Computed values

Compound, System, Theory, Remark, "Reaction energy, ΔE [eV]"
a regular Si-O bond near the interface of amorphous SiO2 on amorphous InGaZnO4 (model 2), "2.1 Å into the amorphous SiO2 from interface 1, total charge 0, reaction: Si-O + a free H atom → Si• + H-O", HSE06, one path at one site in one model; an end point may not be fully relaxed; the path dips below its start; the path dips below its end; not checked against measurements, 0.32